| crystal | case | functional | remark | result |
|---|---|---|---|---|
| bare Mo(110) versus chlorinated monoclinic HfO2(-111), with 2.3 terminal Cl and 6.9 bridging Cl per nm² | initial uptake of Mo(CO)6 with no inhibitor, precursor supplied at 10 Pa | transition-state theory on r2SCAN+rVV10 (no better than guessing on published processes) | this method missed its lab check on sticking probabilities; first steps on ideal surfaces, not a film's selectivity; this approach missed its lab check on selectivity; uptake on Mo(110) may be too high | log10 relative uptake rate of Mo(110) with respect to the chlorinated surface of HfO2 at 150 °C 15.8; log10 relative uptake rate of Mo(110) with respect to the chlorinated surface of HfO2 at 250 °C 13.3; log10 relative uptake rate of Mo(110) with respect to the chlorinated surface of HfO2 at 350 °C 11.6 |
| clean (111) surface of platinum | reaction Ru(dmpd)2 → C14H21Ru* + H* (by C-H scission; Ru(dmpd)2 = bis(2,4-dimethylpentadienyl)ruthenium), in-plane cell area 1.07 nm² | optB88-vdW//r2SCAN+rVV10 | r2SCAN+rVV10 missed its lab check on barriers; a higher saddle may lie on the way; its electronic state is in doubt | transition-state level, with the zero of energy at the separated reactants -1.13 eV |
| bare W(110) | reaction Si2Cl6 → Si(SiCl3)Cl2* + Cl* at a full inhibitor layer of butanethiol (bound by BuSH → C4H9S* + ½ H2; 6.1 per nm²), less one molecule per cell,, 1.48 nm² cell, gas at 10 Pa | transition-state theory on optB88-vdW//r2SCAN+rVV10 | not checked against measurements; from a constrained structure, not a true saddle; other bonds change too; the product can fall back, so it assumes a further step that takes 1 s; the reference layer relaxed to a lower form; the top may be a constrained point on the way into the layer; with estimated vibrations | common logarithm of the net per-site reaction rate in s⁻¹ at 250 °C, competition from other reactions ignored -13.3; common logarithm of the net per-site reaction rate in s⁻¹ at 400 °C, competition from other reactions ignored -13.6; common logarithm of the net per-site reaction rate in s⁻¹ at 550 °C, competition from other reactions ignored -13.7 |
| native oxide of Co metal (wurtzite CoO(0001) model, 5.7 bridging OH groups per nm²) | reaction C6H11O* + H* → C6H12O at a full inhibitor layer of 3-hexyne (bound by hexyne + H* → C6H11*; 2.8 per nm²), in-plane cell area 1.40 nm² | rev-vdW-DF2//r2SCAN+rVV10 | r2SCAN+rVV10 missed its lab check on layers' densities and losses; this method nearly closes the oxide's gap | ΔE_rxn to the adsorbed products 1.28 eV; reaction energy with products at infinite separation 1.88 eV; desorption energy of the gaseous by-product 0.60 eV |